cubic Rh in #225, decohesion at a (111) layer of nickel atoms substituting for rhodium, 4.0 Ni atoms/nm² (1 per 4 primitive surface cells), charge-neutral supercell, cleaved between atomic layers 2.19 Å apart by r2SCAN (remark: not checked against measurements; r2SCAN probably overstates the clean faces' magnetism) → change in the rigid work of separation per Ni atom (from the pure crystal's) -0.15 eV, peak traction (in rigid separation) 33.4 GPa, relative change in the peak traction (from the pure crystal's) -3.2 %